Calculated properties

- A-lanthanum oxide, Ge on the La site (Ge_La): r²SCAN with HSE06 band edges (remark: this method missed its lab check) max. stable charge state q 1 e, lowest thermodynamically stable charge state -1 e
- 4H-silicon carbide, Cl on the C site (Cl_C), at the h site of C, total magnetic moment 0 μ_B for q = +3 and 1 μ_B for q = +2, metastable configuration for q = +3: DFT-HSE06 (remark: such values missed their lab check) lattice relaxation energy in charge state +3, starting from the relaxed structure of charge state +2 0.61 eV, Huang–Rhys factor on the q = +3 potential energy surface, starting from the q = +2 structure 11, effective phonon frequency ħΩ for charge state +3 in the +3/+2 configuration coordinate diagram 50 meV, lattice relaxation energy in charge state +2, starting from the relaxed structure of charge state +3 0.32 eV, Huang–Rhys factor on the q = +2 potential energy surface, starting from the q = +3 structure 5.9, effective phonon frequency ħΩ for charge state +2 in the +3/+2 configuration coordinate diagram 45 meV
- initially bare rutile TiO2(110), after replacing 5.2 O per nm² by 2 Br each, 1.15 nm² cell: r²SCAN+rVV10 (remark: a rebuilt layer, which a real surface needn't reach; from a provisional projection; sensitive to the slab's thickness) mean ICOHP of the intact Ti–O back bonds before modification, for surface Ti bonded to 1 Br of the added atoms -4.20 eV, ICOHP_avg,after of retained Ti–O back bonds for surface Ti coordinated by 1 added Br -4.75 eV
- siloxane-bridged α-quartz SiO2(0001) with 4.9 HCl/nm² adsorbed on the bare surface, removal of one surface atom as H2O(g), 1.44 nm² slab cell: RPBE//r²SCAN+rVV10 (remark: not checked against measurements; a rebuilt layer, which a real surface needn't reach; an upper bound) energy required for removal at the least strongly held site found, any ligands being taken from the surface 0.30 eV
- hydroxylated β-Ga2O3(010), with 5.8 terminal OH and 5.8 bridging OH per nm², after replacing 8.7 OH per nm² by Br, 1.37 nm² cell: rev-vdW-DF2//r²SCAN+rVV10 (remark: a rebuilt layer, which a real surface needn't reach) ΔE_vac vs. the unmodified surface (referenced to the potential deep in the slab) 1.70 eV
- tetragonal (P4mm) BaTiO3(001) sandwiched between SrO-terminated SrRuO3(001) electrodes under short-circuit conditions, single-domain TiO2-terminated slab at -2.2% biaxial misfit strain, 17 cation layers thick, cubic perovskite SrRuO3 constrained to the slab's in-plane lattice, abrupt contacts: spin-polarized r²SCAN+rVV10 on geometries relaxed without spin (remark: the same calculation in HSE06 missed its lab check; sensitive to spin; a band edge is near the Fermi level in r2SCAN+rVV10, so carriers may spill into the film) electron Schottky barrier height with polarization pointing away from the interface 1.16 eV, φ_Bn at the interface where P points from the film into the electrode 0.05 eV, Φ_p (P pointing away from the interface) 1.11 eV, hole Schottky barrier height with polarization pointing toward the interface 2.22 eV
- (010)-oriented monoclinic HfO2 between two (001)-oriented TiN electrodes with O added at an areal density of 3.7 nm⁻², Hf atom (bonded to 8 O at 2.14 to 2.28 Å; 3.1 Å into the monoclinic HfO2(010) from the electrode's outer plane) in a stack: LAK ΔSCF on r²SCAN geometries (remark: atoms' shifts narrowly missed their lab check; one small model of the interface; a final state screened by an electron from the metal, up to 1 eV under the poorly screened one; the oxide's binding energies are probably too high) Hf 4f BE shift vs. HfF4(g) (solid from E_F, gas from E_vac) -7.93 eV
- monoclinic hafnium oxide (P2_1/c), Zr–H complex (Zr_Hf–H_i), charge -1, C1 symmetry, local vibrational mode: the highest of 3: HSE06 at r²SCAN's lattice harmonic vibrational frequency 1494 1/cm
- the gas-phase dissociative ionization e⁻ + CFClBr2 → CFClBr⁺ + Br + 2 e⁻: B2GP-PLYP-D3(BJ)//ωB97X-D3(BJ) (remark: this method's mean absolute error is over its lab check's limit) thermochemical threshold at 0 K 10.51 eV
- amorphous InGaZnO4 of low density (5.53 g/cm³), Ga atom (bonded to 4 O at 1.78 to 1.90 Å), defect-free, quenched sample 7: HSE06 on r²SCAN geometries (remark: such values missed their lab check; a learned potential made the glass) ⁷¹Ga C_Q -16.0 MHz
- the aqueous cleavage of the Si-H bond of Si(SiH3)(CH3)(OH)-H (a cluster model of silicon with carbon) by water, 3 further explicit waters, in pure water, associative path: r²SCAN-D4/SMD//B3LYP-D4 (remark: this method missed its lab check) Gibbs free energy barrier at 25 °C (largest rise from the reactants or any preceding minimum) 99.0 kJ/mol, log10 of the Eyring rate constant per bond (s⁻¹) in pure water at 25 °C -4.6
- silicon (100) surface in the 2×1 reconstruction with one fluorine atom bonded to each dimer atom, O atom (in C2H4O2; bonded to H and C) of reacted acetic acid (inserted into a surface Si-Si bond), adsorbate coverage of 0.85 per nm²: r²SCAN ΔSCF on r²SCAN+rVV10 geometries (remark: other products may be lower) O 1s core-electron binding energy (CEBE) from the adsorbate-free substrate's vacuum level on a scale anchored to one measured line 539.16 eV
- a-InGaZnO (In:Ga:Zn = 1:1:4), Ga atom (bonded to 4 O at 1.83 to 1.91 Å), defect-free, melt-quenched sample 2: DFT-r2SCAN (remark: such values missed their lab check; a learned potential made the glass) ⁷¹Ga C_Q -9.4 MHz, asymmetry parameter η of the electric field gradient tensor 0.88
- clean RuAl(110) surface, C atom (bonded to O and Co; one of 3 alike) of intact adsorbed dicobalt hexacarbonyl tert-butylacetylene, adsorbate coverage of 1.00 per nm²: PBEsol ΔSCF on r²SCAN+rVV10 geometries (remark: not checked against measurements; at best metastable, as a reacted form is lower) core-level C 1s binding-energy shift (relative to C bonded to O and Co in gaseous CCTBA, after adding the adsorbate-free surface's work function) -1.98 eV
- a-InGaZnO (In:Ga:Zn = 5:1:3), O atom (bonded to 1 In, 1 Ga and 1 Zn; 2.48 Å from the defect) at interstitial H (charge -1; as H on metal; nearest metals In at 1.9 Å, In at 2.1 Å, Ga at 2.2 Å, Zn at 3.0 Å and Zn at 3.1 Å): LAK on r²SCAN geometries (remark: such values missed their lab check; a learned potential made the glass; usually not the lowest form at this charge) ¹⁷O quadrupolar coupling constant C_Q 3.91 MHz
- amorphous Zr2Al2O7 network, reaction Al-O + HF → Al-F + H-O of one molecule with one Al-O bond, local environment of one typical 1.78 Å bond: 5 O around the attacked Al, 2 Al and 1 Zr around the leaving O, whose remaining bonds make 95° and 136° with that bond: r²SCAN+rVV10 (remark: this method missed its lab check on reaction energies; a learned potential made the glass; other bonds change too; the search is unsure in glasses with a metal; the molecule falls apart with no barrier; the attacked bond doesn't fully break; includes a lasting rearrangement of the glass) reaction free energy ΔG (T = 25 °C, p = 1 bar for each gas) 0.15 eV, reaction free energy ΔG (T = 400 °C, p = 1 bar for each gas) 0.77 eV, reaction free energy ΔG (T = 900 °C, p = 1 bar for each gas) 1.57 eV
- beryllium–cesium neutral-atom pair in isolation, most stable electronic state found within the spin-unrestricted approach: scalar-relativistic r²SCAN expectation value of the total spin-squared operator S² at r = 0.4 Å 3.75, expectation value of the total spin-squared operator S² at r = 0.45 Å 3.75, expectation value of the total spin-squared operator S² at r = 0.5 Å 3.75, expectation value of the total spin-squared operator S² at r = 0.6 Å 3.76, expectation value of the total spin-squared operator S² at r = 0.7 Å 3.76, expectation value of the total spin-squared operator S² at r = 0.8 Å 3.76
- five-coordinate site of α-AlF3(01-12), reaction Al(acac)* + F* + Hacac(g) → Al(acac)2* + HF(g) at a top Al atom (originally bonded to 5 F), 1.92 nm² slab cell: HSE06-D3(BJ)//r²SCAN+rVV10 (remark: not checked against measurements; a state may be metastable) reaction energy ΔE for taking up the ligand 0.48 eV
- loss of one H atom from adsorbed CH3C(C)C(CH2)CH2 to the Ru(10-15) surface, leaving CH3C(C)C(CH)CH2* and H*: r²SCAN+rVV10//rev-vdW-DF2 (remark: the same calculation in rev-vdW-DF2 missed its lab check) E_a from the adsorbed reactant 1.09 eV
- bare Ge(100), with buckled dimers (p(2×2)), C atom (in C2H5; bonded to 3 H and C) of reacted ZnEt2 (split into C2H5Zn (on Ge) and C2H5 (on Ge)), coverage 0.78 per nm²: r²SCAN+rVV10 (remark: other products may be lower) d_C-H 1.09 Å, bonded C–C distance 1.52 Å, height along the surface normal, measured from the adsorbate-free slab's topmost heavy atom 1.3 Å
- single Cu_Si defect 4.4 Å beneath the Si-terminated t-WSi2(112) surface: rev-vdW-DF2 (remark: this method missed its lab check on pure metals) substitution energy E_sub (Cu on the Si site, elemental solid reference states) 1.53 eV
- cubic Y2O3 (Ia-3), vacancy of Y, in its lowest form at each charge: DFT-HSE06 (remark: its two charges lie on unlike sites or axes; not checked against measurements) (0/−3) level relative to the valence band maximum 1.81 eV, pressure coefficient of ε(0/-3) − E_V 19 meV/GPa, d(E_C − E_T)/dp, 0/-3 level 10 meV/GPa
- PhNH2 on bare Ta(110), associative (non-dissociative) adsorption at 0.81 nm⁻²: rev-vdW-DF2 shortest bond length between an C atom of the adsorbate and an Ta atom of the surface 2.33 Å
- dissociative attachment process e + TaHF2 → H + TaF2⁻ in the gas phase: ωB97M-V//ωB97X-D3(BJ) (remark: not checked against measurements; a ground state's spin is unsure) thermochemical threshold at 0 K 1.72 eV